According to rev-vdW-DF2, the reaction Mo((CH3)3CN)* → Mo* + (CH3)3CN* on Mo(110) precovered with 10.7 O per nm² (1.12 nm² cell) (remark: this method puts whole depositions too far uphill; the layer rearranges into a higher form than its reference, and a lower one may exist; the layer has a lower arrangement that the search missed) has a surface reaction energy ΔE, each adsorbate in its own cell of -0.48 eV.
At the r2SCAN+rVV10//rev-vdW-DF2 level, the surface reaction CH2CC_ads → CH2C_ads + C_ads over Ru(0001) (remark: not checked against measurements) shows a surface reaction energy ΔE, each adsorbate in its own cell of -0.69 eV.